{"formula": "cubic hafnium mononitride", "sg": "Fm3̄m", "case": "La at the Hf position", "xc": "DFT-r2SCAN", "remark": "not checked against measurements", "solution energy (against bulk La and bulk Hf) [eV]": 2.03}